{"compound": "rhombohedral ZnInGaO4", "space_group": "R3m, #160", "system": "Si atom occupying a Zn lattice site, ordered approximant, 1e20 defects/cc, each with charge +2, excl. free-carrier scattering, directional avg.", "method": "HSE06 (partly with r2SCAN force constants) + T-matrix and Boltzmann transport", "remark": "the same calculation in r2SCAN missed its lab check on dopants that give free carriers; the defect's scattering is probably a little low; the real, disordered material conducts heat much less well; probably a little high, from the phonon mesh", "relative reduction in κph (300 K) [%]": 31, "excess thermal resistivity at 300 K [m K/kW]": 18}
{"compound": "amorphous Al2O3 with 7.2 OH per nm²", "system": "reaction C5H7O2* + H* → Hacac at a full inhibitor layer of acetylacetone (enol) (bound by Hacac + OH* → C5H7O2* + H2O; 3.6 per nm²), 1.11 nm² cell", "method": "transition-state theory on rev-vdW-DF2//r2SCAN+rVV10", "remark": "r2SCAN+rVV10 missed its lab check on layers' densities and losses; one patch of a glass that a learned potential made; the slab has a lower form", "Arrhenius activation energy of the forward reaction at 250 °C [eV]": 1.09, "log10(kf/s⁻¹) at 250 °C": 2.9, "base-10 logarithm of the reverse rate coefficient in s⁻¹ at 250 °C": 7.8}
{"compound": "gas-phase dissociative electron attachment e⁻ + Ta(NtBu)(OH) → Ta(OH) + NtBu⁻", "method": "ωB97M-V//ωB97X-D3(BJ)", "remark": "not checked against measurements; spin-contaminated", "Eth (thermochemical, 0 K) [eV]": 5.68}
{"compound": "Nb_W defect in freestanding single-layer 2H-WS2 at −2% biaxial strain", "method": "rev-vdW-DF2", "remark": "depends on the cell's size; a carrier spreads over the cell; not checked against measurements", "E_f(q=0), references bcc Nb and bcc W [eV]": -0.34}
{"compound": "an O vacancy near the interface of amorphous HfO2 on amorphous InGa3Zn2O8", "system": "2.6 Å into the amorphous InGa3Zn2O8 from interface 2, total charge +2, reaction: H in the O vacancy + H on a nearby anion → the vacancy + H2", "method": "r2SCAN + harmonic transition-state theory", "remark": "one path at one site in one model; only H's modes are counted; no tunnelling; not checked against measurements", "kH/kD for the reverse reaction at 125 °C": 2.0, "kH/kD for the reverse reaction at 400 °C": 1.9}
{"compound": "initially unpassivated NiAl(110) with nitrogen adsorbed to an areal density of 8.7 atoms/nm²", "system": "reaction N(g) → N(surface), lateral cell area of 0.92 nm²", "method": "RPBE//r2SCAN+rVV10", "remark": "r2SCAN+rVV10 missed its lab check; a rebuilt layer, which a real surface needn't reach; r2SCAN+rVV10's magnetism here may be an artefact; this coverage is unstable against its neighbours, or a lower structure was missed", "average reaction energy from zero to this coverage [eV]": -4.90}
{"compound": "pair of neutral He and Pb atoms in vacuum", "system": "most stable electronic state found, E = 0 for the dissociated atoms", "method": "scalar-relativistic CCSD(T)", "remark": "not checked against measurements; lacks spin-orbit coupling, which matters here", "interaction potential at an internuclear distance of 2 Å [eV]": 0.506, "interaction potential at an internuclear distance of 2.2 Å [eV]": 0.211, "interaction potential at an internuclear distance of 2.4 Å [eV]": 0.075, "interaction potential at an internuclear distance of 2.6 Å [eV]": 0.016}
{"compound": "CH3OH* → CH3O* + H* on the Ni/Si-terminated NiSi(010) surface (lattice parameters b < a < c)", "method": "harmonic transition-state theory on rev-vdW-DF2", "remark": "this method missed its lab check on barriers", "decadic logarithm of the forward rate coefficient in s⁻¹ at 200 °C": 12.6, "decadic logarithm of the forward rate coefficient in s⁻¹ at 300 °C": 12.7, "decadic logarithm of the forward rate coefficient in s⁻¹ at 400 °C": 12.7, "base-10 logarithm of the per-site reverse rate constant in s⁻¹ at 300 °C and unit coverages": 3.5, "reactive sticking coefficient at 300 °C (log10)": 0.0}
{"compound": "hydroxylated m-HfO2(-111) (2.3 terminal and 2.3 bridging OH nm⁻²) after exchange of 3.1 OH nm⁻² for F", "system": "lateral cell area of 1.31 nm²", "method": "r2SCAN+rVV10", "mean net atomic charge (Bader) of added F with 1 Hf neighbors [e]": -0.73, "d_F-Hf (avg.), added F bound to 1 Hf [Å]": 1.936}
{"compound": "bare Mo(110)", "system": "MoO2Cl2 adsorbed on a full inhibitor layer of bis(dimethylamino)dimethylsilane (bound by SiMe2(NMe2)2 → SiC6H17N2* + ½ H2; 2.0 per nm²), 1.54 nm² cell", "method": "optB88-vdW//r2SCAN+rVV10", "remark": "not checked against measurements; the adsorbed precursor is ionized, so this holds only at about one per cell", "molecular adsorption energy (negative if bound) [eV]": -1.39}
{"compound": "(Nb_MoV_S) pair in suspended monolayer 2H-MoS2", "method": "HSE", "remark": "such values missed their lab check", "transition level ε(+1/0) measured from the VBM [eV]": -0.19, "transition level ε(+1/0) measured down from the CBM [eV]": 2.41, "position of the +1/0 defect transition level relative to E_vac [eV]": -6.57, "transition level ε(0/−1) measured from the VBM [eV]": 0.87, "transition level ε(0/−1) measured down from the CBM [eV]": 1.36, "position of the 0/-1 defect transition level relative to E_vac [eV]": -5.51}
{"compound": "low quartz (SiO2)", "system": "H–vacancy defect pair (H(i)–V(Si)), charge +1, spin 1, about C1 symmetry, nucleus: Si with 4 O at 1.58 to 1.69 Å, 3.9 Å from the atom with the most spin", "method": "HSE", "remark": "the isotropic part lacks core polarization", "weakest principal silicon-29 hyperfine coupling [MHz]": 0.28, "median-magnitude eigenvalue of A(²⁹Si) [MHz]": 0.31, "²⁹Si HF tensor principal value Aii (largest in magnitude) [MHz]": -0.63}
{"compound": "cubic Li2AgSn", "space_group": "Fm-3m, #225", "system": "r2SCAN-relaxed structure", "method": "GGA-PBEsol", "remark": "the lattice has imaginary phonons at 295 K in one or more functionals", "ρλ at constant λ [×10⁻¹⁶ Ω m²]": 10.2}
{"compound": "the aqueous equilibrium [ZrF2(H2O)6]²⁺ + F⁻ ⇌ [ZrF3(H2O)5]⁺ + H2O", "method": "r2SCAN-D4/SMD//B3LYP-D4 with no outer waters", "remark": "the same calculation in ωB97M-V/SMD missed its lab check; the method's mean absolute error on like measurements is 8.8 log units", "log₁₀ K_bind (25 °C)": 23.0}
{"compound": "CICO adsorbed on Ru(0001)", "method": "RPBE//rev-vdW-DF2", "remark": "the same calculation in rev-vdW-DF2 missed its lab check; some starts fell apart, so it may be short-lived", "formation energy relative to H2O(g), CH4(g), HI(g) and H2(g) [eV]": 6.18}
{"compound": "a-Si3N4 with 4.3 NH2/nm² and 4.3 NH/nm²", "system": "reaction [C5HF6O2]* + RuO4 → [C5HF6O2]O2RuO2* at a full inhibitor layer of hexafluoroacetylacetone (enol) (bound by Hhfac + NH2* → C5HO2F6* + NH3; 1.7 per nm²), less one molecule per cell,, at a gas pressure of 10 Pa, in a 1.16 nm² simulation cell", "method": "transition-state theory on rev-vdW-DF2//r2SCAN+rVV10", "remark": "not checked against measurements; its edge-sharing tetrahedra may be unusually reactive; one patch of a glass that a learned potential made; the product can fall back, so it assumes a further step that takes 1 s; the slab has a lower form; with estimated vibrations", "log10 of net reaction events per site per second at 150 °C, disregarding competing reactions": -0.6, "log10 of net reaction events per site per second at 250 °C, disregarding competing reactions": -2.5, "log10 of net reaction events per site per second at 350 °C, disregarding competing reactions": -4.1}
{"compound": "surface reaction CpH_ads → Cp_ads + H_ads on Al3Ti(110) with Al termination", "method": "rev-vdW-DF2", "remark": "not checked against measurements", "energy change of the surface reaction, each species adsorbed on its own [eV]": -0.14}
{"compound": "diamond cubic Si", "system": "O–Se defect pair (O(i)–Se(Si)), net magnetization 0 μB (q = +2), 1 μB (q = +1)", "method": "DD-r2SCAN", "transition level ε(+2/+1) measured from the VBM [eV]": 0.52, "transition level ε(+2/+1) measured down from the CBM [eV]": 0.63}
{"compound": "amorphous Ta2O5", "system": "reaction Ta-O + HF → Ta-F + H-O of one molecule with one Ta-O bond, at one 2.06 Å bond picked for a low transition state, with the attacked Ta bonded to 5 O, and the leaving O to 2 Ta at an angle of 139° to the bond", "method": "r2SCAN on r2SCAN+rVV10 geometries", "remark": "the same calculation in r2SCAN+rVV10 missed its lab check on reaction energies; a learned potential made the glass; other bonds change too; the search is unsure in glasses with a metal; the attacked bond doesn't fully break", "product-state energy with the free molecule plus empty glass as the zero of energy (negative = more stable) [eV]": -0.68}
{"compound": "H-covered 4H-SiC(0001) with bilayer steps, apart from the reacting sites", "system": "reaction H(g) + Cl* → HCl(g) (abstraction by a radical) at a surface C atom at a step's edge, neighbouring C atom carrying H, lateral cell area 2.62 nm²", "method": "HSE06-D3(BJ)//r2SCAN+rVV10", "remark": "r2SCAN+rVV10 missed its lab check on barriers", "forward reaction barrier from the adsorbed state [eV]": 0.10, "transition-state energy relative to the separated reactants [eV]": 0.08, "Eb,rev referenced to the adsorbed products [eV]": 1.52, "ΔE‡_overall, largest rise from any state to a subsequent one, desorption step included [eV]": 0.20}
{"compound": "Rh", "space_group": "Fm-3m", "system": "interstitial F", "method": "RPBE", "remark": "not checked against measurements; may not be converged with the cell's size", "relative formation energy of F (most stable site = 0) [eV]": 1.45}
{"compound": "monoclinic ordered In0.125Al0.875N", "space_group": "Cm, #8", "system": "Co atom occupying an Al lattice site, ordered compound, not a random alloy, Wyckoff site 4b, 4 × N at d_avg = 1.89 Å", "method": "r2SCAN with HSE06 band edges", "remark": "this method missed its lab check on levels", "ZPL energy for hole capture by the -1 charge state [eV]": 2.47, "dFC (hole capture, initial charge state -1) [eV]": 0.49, "mean energy of the phonons coupled to hole capture by a centre of charge -1 [meV]": 81, "lower bound on the electron–phonon coupling strength (Huang–Rhys S) for hole capture at defect charge -1": 6.0, "classical hole capture barrier from the configuration coordinate diagram (initial charge -1) [eV]": 2.01, "free-to-bound emission linewidth at 300 K (hole capture in charge state -1) [eV]": 0.49}
{"compound": "HfSiO4", "space_group": "I41/amd", "system": "La migration by the interstitial mechanism, path: the lowest for long-range travel along one line, charge +3", "method": "HSE", "remark": "not checked against measurements", "activation energy for migration [eV]": 1.62, "migration volume (positive if pressure raises the barrier) [Å³]": 5.2, "dE_m/dε for in-plane biaxial strain, (001) plane (ε > 0 in tension) [meV/%]": -516, "(∂Em/∂ε)_min over orientations, uniaxial stress along [100], tension positive [meV/%]": -303, "maximum strain derivative of the migration barrier over orientations, uniaxial stress along [100] (tensile strain positive) [meV/%]": -188}
{"compound": "bare Cu(111)", "system": "C atom (bonded to 3 H and C) of intact adsorbed BuNH2, coverage 1.14 per nm²", "method": "PBEsol ΔSCF on r2SCAN+rVV10 geometries", "remark": "its lab check passed, but had no case like this; the hole is probably overscreened in this small cell", "BE(C 1s) relative to the Fermi edge with single-line experimental calibration [eV]": 284.84}